DFT results

Task: estimate the DFT-r2SCAN result for an O atom (bonded to 2 In, 1 Ga and 1 Zn; 2.76 Å from the defect) at interstitial H (charge +1; as a hydroxyl; nearest metals Zn at 2.3 Å, Ga at 2.4 Å, Zn at 2.4 Å, In at 2.6 Å and Zn at 2.7 Å) in amorphous InGaZnO₄ generated with a cooling rate of 3 K/ps (remark: not checked against measurements; a learned potential made the glass; without the cell's charged background, about 0.2 eV higher per unit of positive charge; with the core hole its sign may differ).
Answer: initial-state contribution to the O 1s binding energy shift from the average over O atoms in the defect-free film -0.15 eV and initial-state ΔBE(O 1s) vs. the same atom without the defect 0.01 eV